Simulation summary

formula & symmetry & system & theory & bond length d of the most stretched Ag–Ag pair at a tensile strain of 0% [Å] & bond length d of the most stretched Ag–Ag pair at a tensile strain of 1% [Å] & bond length d of the most stretched Ag–Ag pair at a tensile strain of 2.5% [Å] & bond length d of the most stretched Ag–Ag pair at a tensile strain of 5% [Å] & bond length d of the most stretched Ag–Ag pair at a tensile strain of 7.5% [Å] \\
\hline
metallic silver & Fm-3m, cubic & tensile loading in the [111] direction, uniaxial stress state & r2SCAN meta-GGA & 2.903 & 2.920 & 2.945 & 2.989 & 3.034 \\